Formula  System  Method  Product Ga-F bond length (new bond) [Å]
(10$\bar{1}$0) face of GaN with one F adsorbed on each topmost Ga site and one H on each topmost N site  etch step *Ga + *NH2 + HF(g) → *Ga-F + NH3(g) (HF turning NH2 into NH3; once the site has reacted with 1 HF), 0.99 nm² cell  r²SCAN+rVV10  2.39